tetragonal MoIrRu₃Ni₃ intermetallic (P4̄m2, No. 115) was studied in MACE-MPA-0 (machine-learned potential), where its bulk modulus equals 268 GPa.

tetragonal TaMnNiRh intermetallic (I4̄m2, No. 119) was studied in PET-OMat-S (machine-learned potential), where its bulk modulus equals 170 GPa.